First-principles data

Ba6PtSb2 in P31m, No. 157, point defect As(Sb), 1 in 6 by r²SCAN -> density of states within about 0.4 eV of the Fermi energy 0.865 states/eV per atom
NbO9Sr3Ti2 in Cmmm, No. 65, neutral point defect Vac(O) (site 4 of 4), 30-atom cell by optB88-vdW -> density of states within about 0.4 eV of the Fermi energy 0.293 states/eV per atom
AsRhZr (010) surface in Pnma, No. 62, 7.8 Å film by HSE06 -> calculated band gap 0.00 eV
Mg6ZnAl in C2/m, Sn substituting for Zn, 1 in 4 by SG4 (remark: doubtful) -> substitution energy E_sub -0.31 eV
Nb2O8TiW in Cmmm, No. 65 by PBEsol -> bulk elastic modulus 257 GPa
CuInY in P31m, No. 157, point defect Fe(Cu) (next to 3 In and 6 Y), 1 in 9 by r²SCAN+rVV10 -> density of states within about 0.4 eV of the Fermi energy 0.469 states/eV per atom, spin polarisation in the vicinity of the Fermi level -8.24 %, total spin moment m_s of the cell 1.993 μB, highest spin moment of any atom 2.674 μB
AgBi2CuSr2 in Amm2, No. 38 by PET-OMat-S (machine-learned potential) -> mean atomic volume 29.7 Å3/atom
Mo2S2SeTe in Pm, No. 6, freestanding sheet, 4 layers by r²SCAN+D3(BJ) (remark: doubtful) -> IP 3.83 eV